- α-quartz SiO2 (P3221), interstitial O, charge -1, C1 symmetry: RPBE at r²SCAN's lattice bond length O-Si (the shortest at the defect) 1.719 Å